Computed values

| Crystal | Case | Functional | Remark | Result |
|---|---|---|---|---|
| non-crystalline In–Ga–Zn oxide with [In]:[Ga]:[Zn] = 4:1:1 | In atom (bonded to 6 O; 2.38 Å from the defect) at interstitial H (charge -1; as a hydroxyl; nearest metals In at 2.4 Å, In at 2.5 Å, In at 2.8 Å, In at 2.9 Å and In at 2.9 Å) | LAK on r2SCAN geometries | such values missed their lab check, which had only other elements; a learned potential made the glass; it may ionize in a larger cell; metals trap two of the electrons, and in HSE06 such forms are almost never as stable as charge +1; includes a lasting rearrangement of the glass | ¹¹⁵In quadrupolar coupling constant C_Q 115 MHz |
| gas-phase dissociative electron attachment e⁻ + allyl → CH2CHCH⁻ + H | parent molecule: allyl radical | CCSD(T)//ωB97X-D3(BJ) | not checked against measurements | thermodynamic threshold energy at 0 K 3.81 eV |
| amorphous SiO2 with 4.1 Si-CH3 per nm² | Hf atom (in a molecule with no bond to the surface; bonded to 3 N and 5 C) of intact adsorbed HfCp(NMe2)3, coverage 0.69 per nm² | HSE06 ΔSCF on r2SCAN+rVV10 geometries | not checked against measurements; one small patch, and a learned potential made the glass; less sure for a transition metal in a compound | binding-energy shift of the Hf 4f7/2 photoemission line relative to the Hf site bonded to 3 N and 5 C in the gas-phase HfCp(NMe2)3 precursor -0.62 eV |
| gas-phase reaction Ru(dmpd)2 → Ru(CH3C(CH2)CHC(CH2)CH2) + Hdmpd | Hdmpd: 2,4-dimethyl-1,3-pentadiene, dmpd: 2,4-dimethylpentadienyl | RPBE//PBE0-D3(BJ) | not checked against measurements | molar enthalpy of reaction at 298 K 287.3 kJ/mol |
| third transition state in the aqueous cleavage of the Si-O bond of SiF3-OAs(OH)2 (a cluster model of arsenic-doped oxide) by H3PO4 | 3 further explicit waters, etchant at 1 mol/L, associative path; at this point: H transfer | B3LYP-D4/C-PCM | a structure keeps a stray imaginary mode | interatomic distance r(Si-O) for the bond to the departing group 1.832 Å; magnitude of the imaginary vibrational frequency 583 cm^-1 |
| dissociation of adsorbed HN(CH3)2 into adsorbed N(CH3)2 and H on the Al/Rh-terminated RhAl(110) surface | - | optB88-vdW//rev-vdW-DF2 | not checked against measurements | ΔE of reaction with adsorbates at infinite separation 0.15 eV |
| Ta adsorbed on free-standing single-layer 2H-WSe2 | - | hybrid DFT (HSE06) | the same atoms are lower as another defect; not checked against measurements | binding energy of the free neutral atom to the sheet (positive if bound) 1.91 eV |
| zinc-blende Si0.5Ge0.5 | zinc at an interstitial site, an ordered alloy, net spin 1 μB at charge +1 and 0 μB at charge 0 | HISS | such values missed their lab check | E_em for electron capture at q = +1 (vertical, if radiative) 0.57 eV; vertical photoionisation energy for electron release from charge state 0 0.60 eV; vertical optical emission energy, defect to valence band, charge 0 before capture 0.75 eV; Franck-Condon photoionization energy for hole release from charge +1 0.78 eV |
| pristine (100) surface of TiN | reaction Ru(dmbd)(CO)3 → Ru(dmbd)(CO)2* + CO* (Ru(dmbd)(CO)3 = tricarbonyl(2,3-dimethylbutadiene)ruthenium) at a full inhibitor layer of 3-hexyne (bound by hexyne → C6H9* + ½ H2; 2.8 per nm²), 1.78 nm² cell | r2SCAN+rVV10 | not checked against measurements; its electronic state is in doubt | adsorbed-product state energy with respect to the isolated reactants 0.60 eV |
| HfS2 on ZrS2 (antiparallel heterobilayer, AbC BaC stacking) | sites lettered from the bottom, anions in capitals, strained to a common lattice | HSE06 on r2SCAN+rVV10 geometries | not checked against measurements | VBM at Γ relative to the vacuum level above -7.045 eV; proportion of the valence-band-edge state localised in layer 1 from the bottom 53 %; proportion of the valence-band-edge state localised in layer 2 from the bottom 47 %; M-valley conduction band edge E_c relative to the vacuum level on the upper side -5.148 eV; proportion of the conduction-band-edge state localised in layer 1 from the bottom 97 %; proportion of the conduction-band-edge state localised in layer 2 from the bottom 3 % |
| non-crystalline In–Ga–Zn oxide with [In]:[Ga]:[Zn] = 3:1:2 | O atom (bonded to 3 Ga; 3.70 Å from the defect) at interstitial H (charge +1; as a hydroxyl; nearest metals Zn at 2.4 Å, In at 2.5 Å, In at 2.7 Å, Ga at 3.0 Å and In at 3.0 Å) | DFT (r2SCAN) | such values missed their lab check; a learned potential made the glass | ¹⁷O quadrupolar coupling constant C_Q 6.14 MHz; electric field gradient asymmetry parameter 0.20 |
| gaseous Ge(SiH3)3 | name: tris(silyl)germanium | ωB97M-V without VV10//ωB97X-D3(BJ) | - | μ_tot 0.03 D |
| Mg/Ta co-substituted wurtzite GaN with cation-site fractions of 25% Mg and 12.5% Ta | stress-free, one quasi-random Ga30Mg12Ta6N48 cell, lowest unconstrained path found for polarization reversal in 48 formula units | DFT-LDA | not checked against measurements | ΔE_sw (switching barrier) 78.8 meV per formula unit |
| N on O's site in amorphous In2O3 | at an O site originally bonded to In at 2.06 Å, In at 2.08 Å, In at 2.19 Å, In at 2.24 Å | DFT (r2SCAN) | a learned potential made the glass; not checked against measurements, and a related check on crystals missed; one site in one model | transition level (+/-) above E_v 0.75 eV |
| aqueous oxidation of the Si-Si bond of Si(OSiH3)(SiH3)2-SiH3 (a cluster model of silicon under its native oxide) by H2O2 | 3 further explicit waters, etchant at 1 mol/L, multistep oxidation | ωB97M-V/C-PCM//B3LYP-D4 | this method missed its lab check; in ωB97M-V/SMD it lies below a neighboring minimum, so is no barrier from that side | ΔG‡(TS1) relative to separated reactants (Si–O formation + 2 H transfers, 25 °C) 92.6 kJ/mol |
| gaseous GaH3(CO) | - | PBE0-D3(BJ) | - | molecular dipole 1.78 D; orbital energy of the HOMO -8.34 eV; theoretical ΔE_HOMO-LUMO 6.46 eV; E_ZPE 70.9 kJ/mol; standard-state entropy at 298 K 298 J/(mol K); harmonic frequency of the strongest IR band 1960 cm^-1 |